Calculated properties

Formula	Space group	Theory	Result
HfZrCN	R3m	r2SCAN	mean Bader charge on hafnium atoms 2.10 e; mean Bader charge on zirconium atoms 2.01 e; mean Bader charge on carbon atoms -2.18 e; mean Bader charge on nitrogen atoms -1.92 e
Au3TiTe4	#215	r²SCAN+rVV10	mean Bader charge on gold atoms -0.42 e; mean Bader charge on titanium atoms 1.51 e; mean Bader charge on tellurium atoms -0.06 e
K2GaPuBr6	#14	r²SCAN+U	mean Bader charge on potassium atoms 0.87 e; mean Bader charge on gallium atoms 0.70 e; mean Bader charge on plutonium atoms 1.93 e; mean Bader charge on bromine atoms -0.73 e
LuPt2B	P6222	r2SCAN	mean Bader charge on lutetium atoms 1.83 e; mean Bader charge on platinum atoms -1.09 e; mean Bader charge on boron atoms 0.34 e
ZrPd12In3	#123	r2SCAN	mean Bader charge on zirconium atoms 1.83 e; mean Bader charge on palladium atoms -0.36 e; mean Bader charge on indium atoms 0.84 e
Sc2CoRh	#123	r2SCAN	mean Bader charge on scandium atoms 1.50 e; mean Bader charge on cobalt atoms -1.21 e; mean Bader charge on rhodium atoms -1.79 e
Ti2W	#164	r2SCAN	mean Bader charge on titanium atoms 0.95 e; mean Bader charge on tungsten atoms -1.90 e
Sc3RuIn	#69	r2SCAN	mean Bader charge on scandium atoms 1.37 e; mean Bader charge on ruthenium atoms -2.55 e; mean Bader charge on indium atoms -1.57 e